an O vacancy near the interface of amorphous La2O3 on amorphous HfO2 (0.5 Å into the amorphous La2O3 from interface 1, at a site bonded to 1 Hf + 3 La) was studied in HSE (remark: one site in one model; the glass itself may hold the carrier; this method missed its lab check), where its ε_vert(-1→-2) − E_VBM(a-La₂O₃) equals 5.02 eV, its Franck-Condon relaxation energy in charge state -2 after the vertical transition from -1 equals 0.46 eV, its ε_vert(-2→-1) − E_VBM(a-La₂O₃) equals 3.93 eV, its Franck-Condon relaxation energy in charge state -1 after the vertical transition from -2 equals 0.63 eV and its total mass-weighted displacement, -1/-2 equals 3.4 amu^½ Å.